First-principles data

Task: estimate the r2SCAN meta-GGA result for Ga$_{2}$RuNiSr [I$\bar{4}$m2].
Answer: Ni–Ga nearest-neighbor distance 2.41 Å, Ru–Ga nearest-neighbor distance 2.41 Å and Sr–Ga nearest-neighbor distance 3.34 Å

Task: estimate the r2SCAN meta-GGA result for Ag$_{2}$CaSr [P4/mmm].
Answer: Ca–Ag nearest-neighbor distance 3.29 Å and Sr–Ag nearest-neighbor distance 3.29 Å

Q: What does r2SCAN meta-GGA give for AlZr$_{6}$Mg [P4/mmm]?
A: The Zr–Al nearest-neighbor distance is 3.08 Å, the Zr–Zr nearest-neighbor distance is 3.08 Å and the Mg–Zr nearest-neighbor distance is 3.13 Å.

Task: estimate the r2SCAN meta-GGA result for barium orthotellurate (Ba$_{3}$TeO$_{6}$) [R$\bar{3}$].
Answer: Te–O nearest-neighbor distance 1.95 Å and Ba–O nearest-neighbor distance 2.61 Å

Task: estimate the r2SCAN meta-GGA result for K6RuF12 [R-3].
Answer: Ru–F nearest-neighbor distance 1.87 Å and K–F nearest-neighbor distance 2.51 Å

Q: What does r²SCAN+rVV10 give for Si$_{2}$Te$_{3}$S [Cm]?
A: The Si–S nearest-neighbor distance is 2.16 Å and the Si–Te nearest-neighbor distance is 2.51 Å.

Task: estimate the r2SCAN meta-GGA result for InIrTiMg [P4mm].
Answer: Ti–Ir nearest-neighbor distance 2.60 Å, Mg–Ir nearest-neighbor distance 2.77 Å and Ti–In nearest-neighbor distance 3.02 Å

Q: What does r2SCAN meta-GGA give for CrAlMgS$_{4}$ [Imma]?
A: The Al–S nearest-neighbor distance is 2.24 Å, the Cr–S nearest-neighbor distance is 2.42 Å and the Mg–S nearest-neighbor distance is 2.50 Å.

Q: What does r2SCAN meta-GGA give for Bi3O2(PO4)2 [P-1]?
A: The P–O nearest-neighbor distance is 1.53 Å and the Bi–O nearest-neighbor distance is 2.15 Å.

Q: What does r2SCAN meta-GGA give for Fe$_{6}$YGe$_{6}$ [Cmcm]?
A: The Fe–Ge nearest-neighbor distance is 2.48 Å, the Ge–Ge nearest-neighbor distance is 2.51 Å and the Y–Ge nearest-neighbor distance is 2.83 Å.

Task: estimate the r²SCAN+rVV10 result for CeKCl$_{5}$ [C2/c].
Answer: Ce–Cl nearest-neighbor distance 2.56 Å and K–Cl nearest-neighbor distance 3.13 Å

Q: What does r2SCAN meta-GGA give for La$_{12}$Si$_{6}$Bi [Im$\bar{3}$]?
A: The Si–Si nearest-neighbor distance is 2.34 Å, the La–Si nearest-neighbor distance is 2.99 Å and the La–Bi nearest-neighbor distance is 3.72 Å.